formula, space group, case, method, result
orthorhombic RuB₂, -, "(100) surface plane, film thickness 11.4 Å", DFT (r2SCAN), specific surface energy 2.69 J m⁻²
NiCrO₄, C2/m, "two-dimensional structure, 1L", DFT (LDA), cleavage energy Ecl 0.39 J m⁻²